Calculated properties

At the r2SCAN on r2SCAN+rVV10 geometries level, a C atom (bonded to H, 2 C and Ru; one of 7 alike) of intact adsorbed Ru(EtCp)2 on Ir(111) with a quarter monolayer of O adsorbed at fcc hollows in a (2×2) pattern (surface coverage 0.98 nm⁻²) (remark: partly dissociated, with a bond stretched by over 18%) shows a Bader effective charge of carbon in the ground state of -0.07 e and a range of initial-state C 1s core-level shifts among like atoms (max − min) of 0.39 eV.
At the r2SCAN on r2SCAN+rVV10 geometries level, a C atom (bonded to 3 H and C) of intact adsorbed EtSH on clean (100) facet of the cubic polymorph of TaN (distorted structure) (surface coverage 0.65 nm⁻²) (remark: the thin slab distorts; the surface is metastable, as it has a lower form; a charge-transfer final state, so the main line may lie higher) shows a Q_Bader of C (final state, incl. core-hole charge) of -1.17 e and a ΔN_Bader of the adsorbate (core-hole state minus ground state, overestimates charge transfer) of 0.72.
At the r2SCAN on r2SCAN+rVV10 geometries level, a C atom (in C3H8N; bonded to 2 H, N and C) of the adsorbed product of the step Hf(NEtMe)4 → Hf(NEtMe)3* + NEtMe* on bare (0001) face of beta-Si3N4 (surface coverage 0.67 nm⁻²) (remark: the surface is metastable, as it has a lower form; the product may have lower forms) shows a Bader effective charge of carbon in the ground state of 0.42 e, a Q_Bader of C (final state, incl. core-hole charge) of -0.73 e and a ΔN_Bader of the adsorbate (core-hole state minus ground state, overestimates charge transfer) of 0.16.
According to r2SCAN on r2SCAN+rVV10 geometries, a C atom (bonded to 3 H and N; one of 10 alike) of intact adsorbed Ta(NMe2)5 on Ru(0001), with a quarter layer of O in hcp hollows (2×2) (coverage 0.99 per nm²) (remark: the hole is probably overscreened in this small cell) has a Q_Bader of C (final state, incl. core-hole charge) of -0.74 e and a ΔN_Bader of the adsorbate (core-hole state minus ground state, overestimates charge transfer) of 0.43.
According to r2SCAN on r2SCAN+rVV10 geometries, a C atom (in C2F3O2; bonded to 2 O and C) of reacted CF3COOH (split into C2F3O2 (on Hf) and H (on O)) on hydroxylated monoclinic HfO2(-111) surface (2.3 terminal OH/nm², 2.3 bridging OH/nm²) (surface coverage 0.76 nm⁻²) (remark: other products may be lower) has a Bader effective charge of carbon in the ground state of 1.77 e.
At the r2SCAN on r2SCAN+rVV10 geometries level, a C atom (in C4F6; bonded to 2 C and F) of reacted hexafluorobutadiene (inserted into a surface Si-O bond) on dried amorphous SiO2, with strained, exposed Si and 1.4 free OH per nm² (coverage 0.69 per nm²) (remark: one small patch, and a learned potential made the glass; the surface is metastable, as it has a lower form; other products may be lower) shows a Bader effective charge of carbon in the ground state of 0.71 e, a Q_Bader of C (final state, incl. core-hole charge) of -0.50 e and a ΔN_Bader of the adsorbate (core-hole state minus ground state, overestimates charge transfer) of 0.16.
According to r2SCAN on r2SCAN+rVV10 geometries, a C atom (bonded to 3 H and C) of intact adsorbed EtOH on bare Mo(110) surface (surface coverage 0.89 nm⁻²) has a Bader effective charge of carbon in the ground state of 0.01 e, a Q_Bader of C (final state, incl. core-hole charge) of -1.12 e and a ΔN_Bader of the adsorbate (core-hole state minus ground state, overestimates charge transfer) of 0.40.
At the r2SCAN on r2SCAN+rVV10 geometries level, a C atom (in C4CoO4; bonded to O and Co; C-O 1.14 Å, C-Co 1.79 Å; one of 2 alike) of reacted Co2(CO)8 (split into 2 × C4CoO4 (on Co and Si)) on adsorbate-free CoSi2(111) cut to expose an intact Si-Co-Si sandwich layer (surface coverage 0.91 nm⁻²) (remark: other products may be lower) shows a Bader effective charge of carbon in the ground state of 1.01 e, a Q_Bader of C (final state, incl. core-hole charge) of 0.38 e, a ΔN_Bader of the adsorbate (core-hole state minus ground state, overestimates charge transfer) of 0.86 and a range of initial-state C 1s core-level shifts among like atoms (max − min) of 0.10 eV.
At the r²SCAN level, interstitial B in 4H-silicon carbide in P6_3mc (polytype 4H, total charge Q = +3) shows a 4-atom average of the C net atomic charge (Bader) at 1.7 Å from the defect center of -2.74 e, a 6-atom average of the Si net atomic charge (Bader) at 2.3 Å from the defect center of 2.75 e and a 5-atom average of the C net atomic charge (Bader) at 3.6 Å from the defect center of -2.73 e.
According to r2SCAN on r2SCAN+rVV10 geometries, a C atom (in C3H9Si; bonded to 3 H and Si; one of 3 alike) of the adsorbed product of the step N-H* + SiMe3(NMe2) → N-SiMe3* + HNMe2 on TiN(111), with a full layer of NH in the places of the next N (coverage 1.08 per nm²) (remark: an idealized termination; the product may have lower forms; the hole is probably overscreened in this small cell) has a Q_Bader of C (final state, incl. core-hole charge) of -1.41 e and a ΔN_Bader of the adsorbate (core-hole state minus ground state, overestimates charge transfer) of 0.39.
At the r2SCAN on r2SCAN+rVV10 geometries level, a C atom (bonded to 3 H and N; one of 4 alike) of intact adsorbed Hf(NEtMe)4 on bare α-Al2O3(0001) (coverage 0.73 per nm²) shows a Bader effective charge of carbon in the ground state of 0.28 e, a Q_Bader of C (final state, incl. core-hole charge) of -0.78 e, a ΔN_Bader of the adsorbate (core-hole state minus ground state, overestimates charge transfer) of 0.12 and a range of initial-state C 1s core-level shifts among like atoms (max − min) of 0.21 eV.
At the r2SCAN on r2SCAN+rVV10 geometries level, a C atom (in C3H9Si; bonded to 3 H and Si; one of 3 alike) of the adsorbed product of the step SiMe3(NMe2) → SiMe3* + NMe2* on clean Si(100)-p(2×2) surface with asymmetric dimers (surface coverage 0.85 nm⁻²) (remark: the product may have lower forms) shows a Bader effective charge of carbon in the ground state of -0.72 e, a Q_Bader of C (final state, incl. core-hole charge) of -1.40 e, a ΔN_Bader of the adsorbate (core-hole state minus ground state, overestimates charge transfer) of 0.52 and a range of initial-state C 1s core-level shifts among like atoms (max − min) of 0.07 eV.
According to r2SCAN on r2SCAN+rVV10 geometries, a C atom (bonded to 2 F and C, and to Co of the surface; one of 2 alike) of intact adsorbed hexafluorobutadiene on bare Co(0001) (coverage 1.19 per nm²) has a Bader effective charge of carbon in the ground state of 1.07 e, a Q_Bader of C (final state, incl. core-hole charge) of 0.17 e, a ΔN_Bader of the adsorbate (core-hole state minus ground state, overestimates charge transfer) of 0.92 and a range of initial-state C 1s core-level shifts among like atoms (max − min) of 0.24 eV.
According to r2SCAN on r2SCAN+rVV10 geometries, a C atom (in C4H10In; bonded to 3 H and C; one of 2 alike) of reacted InEt3 (split into C4H10In (on O) and C2H5 (on In)) on pristine surface of amorphous InGaZnO4 (surface coverage 0.86 nm⁻²) (remark: one small patch, and a learned potential made the glass; other products may be lower) has a Bader effective charge of carbon in the ground state of -0.01 e, a Q_Bader of C (final state, incl. core-hole charge) of -1.10 e, a ΔN_Bader of the adsorbate (core-hole state minus ground state, overestimates charge transfer) of 0.13 and a range of initial-state C 1s core-level shifts among like atoms (max − min) of 0.13 eV.
At the r2SCAN on r2SCAN+rVV10 geometries level, a C atom (in C4H11NSi; bonded to 3 H and C; C-C 1.52 Å) of reacted SiH3(NEt2) (split into C4H11NSi (on Al and Ru) and 2 × H (on Ru)) on clean RuAl(110) (surface coverage 1.00 nm⁻²) (remark: other products may be lower; the hole is probably overscreened in this small cell; a charge-transfer final state, so the main line may lie higher) shows a Q_Bader of C (final state, incl. core-hole charge) of -1.09 e and a ΔN_Bader of the adsorbate (core-hole state minus ground state, overestimates charge transfer) of 0.56.
According to r2SCAN on r2SCAN+rVV10 geometries, a C atom (in C9H24HfN3; bonded to 3 H and C; one of 3 alike) of the adsorbed product of the step O-H* + Hf(NEtMe)4 → O-Hf(NEtMe)3* + HNEtMe on hydroxylated β-Ga2O3(010), with 5.8 terminal OH and 5.8 bridging OH per nm² (coverage 0.73 per nm²) (remark: the product may have lower forms) has a Bader effective charge of carbon in the ground state of 0.05 e, a Q_Bader of C (final state, incl. core-hole charge) of -1.08 e, a ΔN_Bader of the adsorbate (core-hole state minus ground state, overestimates charge transfer) of 0.07 and a range of initial-state C 1s core-level shifts among like atoms (max − min) of 0.29 eV.